Within RPBE ΔSCF on r²SCAN+rVV10 geometries, a surface Rh atom (bonded to 9 Rh, and to 2 C of the adsorbate; 0.2 Å above the adsorbate-free surface's top heavy atom) beside intact adsorbed acetylacetone (enol) on bare Rh(111) (coverage 1.01 per nm²) (remark: its lab check passed, but had no case like this) is found to have a Rh 3d5/2 core-electron binding energy (CEBE) from E$_F$ on a scale anchored to one measured line of 307.19 eV and a Rh 3d5/2 chemical shift referenced to the substrate's own Rh 3d5/2 line of -0.03 eV.